First-principles data

PET-OMat-S (machine-learned potential) gives CrWNb2N4 (Amm2) an energy relative to the Fmm2 order of -1.461 meV/atom.
LDA predicts that Ga2Al2Sb3As (Pm) (remark: doubtful: it includes the strain energy of another functional's geometry) has an energy relative to the Fmm2 order of -0.592 meV/atom.
TPSS gives Ga2Al2SbPAs2 (Aem2) (remark: doubtful: it includes the strain energy of another functional's geometry) an energy relative to the Fmm2 order of 9.797 meV/atom.
revPBE gives Ga2Tl2SeTe3 (Cmmm) (remark: doubtful: it includes the strain energy of another functional's geometry) an energy relative to the Fmm2 order of -0.234 meV/atom.